1. gaseous Zr(OMe)3(OSiMe3), name: trimethoxo(trimethylsiloxo)zirconium: ωB97M-V//ωB97X-D3(BJ) (remark: the ion is at best metastable) Zr 4d share of the extra electron's orbital in the relaxed anion 56 %, Zr 5s share of the extra electron's orbital in the relaxed anion 29 %, O 2p share of the extra electron's orbital in the relaxed anion 5 %, share of the extra electron's orbital in the relaxed anion that lies outside the free atoms' occupied shells 6 %, root-mean-square radius of the extra electron's orbital in the relaxed anion 2.0 Å